Calculated properties

PbGe<sub>7</sub> (space group P-4m2) was studied in rMS-RPBEl, where its density of states within about 0.2 eV of the Fermi level equals 0.073 states/eV per atom. MgSc<sub>2</sub>SnN<sub>4</sub> (space group I-42m) was studied in r2SCAN, where its volume equals 14 Å³/atom.